With r²SCAN+rVV10, we obtain for TiAlAs2 (space group P3m1) a V/N of 19.8 Å³ per atom.
Calculations on BaAg2Te2O8 (space group P1) with r2SCAN meta-GGA yield a calculated E_gap of 1.24 eV.
Calculations on κ-carbide Fe3AlC with DFT (PBEsol) (remark: the magnetic order is undecided) yield a magnetization M of 0.26 μ_B/atom.
With r²SCAN+U, we obtain for Li2CuVO4 (space group Pc) (element: Li) a calculated electronic band gap of the fully Li-deintercalated structure of 1.19 eV.